Within PBE, rhombohedral Ba2BiTaO6 (uniaxial strain ∥ [1-100]: +1%) (remark: doubtful: the cells may differ in a second way, such as a distortion that only some of them made, so their differences needn't come from the stated change) is found to have a hole mass (harmonic mean over directions) of 0.439 m_e, an energy relative to the unstrained cell of -0.239 meV/atom and a uniaxial stress, positive in tension of 1.022 GPa.

Within LDA, CdSnS2 in R3m (uniaxial strain ∥ [1-100]: -0.75%) is found to have a calculated band gap of 0.5 eV.